perovskite BaTiO3 with 4 Ti replaced by Sn in a supercell of 8 formula units, one quasi-random cell, stress-free by DFT-LDA (remark: not checked against measurements) -> formation energy relative to 0.5 perovskite BaTiO3 + 0.5 perovskite BaSnO3 -3.1 meV per formula unit